r2SCAN run on Al2Hf5N3 in No. 166, face: (0 0 1) finished: E_surf of the energetically most favourable (001) termination = 1.97 J/m², work function Φ of the (001) surface (lowest-energy termination) = 3.99 eV
r2SCAN run on Ba3Y2O6 in No. 139 finished: E_surf of the energetically most favourable (001) termination = 0.666 J/m²